In3GaTeSe3 in P3m1, Sb substituting for Se (site 1 of 3), 1 in 12 by r2SCAN+D3(BJ) → net spin moment of the cell 0.996 μB, largest spin moment on one atom 0.174 μB
FeCoO4 in P2/m, sheet, 2 layers by LDA → density of states within about 0.2 eV of the Fermi level 0.686 states/eV per atom, spin polarisation near the Fermi level -75.72 %, largest spin moment on one atom 1.809 μB